Calculated properties

Sc2GaN3 [Immm] (on the lattice of Sc2InN3) was studied in MACE-MPA-0 (machine-learned potential), where its lowest optical phonon at the zone centre (negative if imaginary) equals -91.93 cm⁻¹.